Calculated properties

When Zn8SeS7 [Pm] is calculated with HSE06, the calculated band gap including spin-orbit coupling is 3.06 eV.
We ran HSE06 with spin-orbit coupling on Bi8S3 [R-3m] and found that its calculated band gap is 0.00 eV.